Computed values

Task: estimate the DFT (r2SCAN) result for orthorhombic LaMg2NbN4 (Pmn2_1).
Answer: κ_lat along the highest-conductivity axis (T = 300 K, r²SCAN) 11.91 W/m-K